Simulation summary

[r2SCAN meta-GGA] β-MoGe2 in I4/mmm: crystal density = 8.88 g cm⁻³, E_hull (compound itself excluded from the hull) = 47 meV atom⁻¹, E_coh = 4.56 eV per atom, D(E_F) = 0.12 per eV per atom; vs experimental value: density = 8.91 g/cm³ (β, MoSi2 type, X-ray)
[r2SCAN meta-GGA] GaCuMn(11-24) slab in No. 194: workfunction = 4.32 eV
[r²SCAN+U, with Gd³⁺ and U = 5 eV] Zr2Gd2O7 pyrochlore, U: 5, valence: 3: position of the highest occupied 4f level (r2SCAN+U) = -5.3 eV, r2SCAN+U energy of the lowest unoccupied 4f state = 6.6 eV
[HSE06 hybrid DFT] UO2F2 in R-3m: computed E_gap = 4.99 eV